Simulation summary

compound	system	theory	remark	contribution of the assigned motion to the band [%]
amorphous SiO2 slab bearing 4.1 OH per square nanometer of surface	band of the skeletal bend at CH bonded to two C and Hf (mixed with the skeletal bend at Hf bonded to five C, N and two O; bend of CH bonded to two C and Hf; 2 modes per cell) at the reacting site before the step O-H* + (O)2Hf(C5H5)(NMe2)* → (O)3Hf(C5H5)* + HNMe2 (earlier: HfCp(NMe2)3 binds at O-H and loses NMe2 as HNMe2, then the grafted group loses NMe2 as HNMe2 to another O-H), 1.5 nm² supercell	r²SCAN+rVV10	one small patch, and a learned potential made the glass	55